According to r2SCAN meta-GGA, a (111)-oriented EuAl₂ surface (space group Fd3̄m) (top layer a half layer of Al, then Eu) has a tensile surface stress averaged over directions of 1.2 N/m.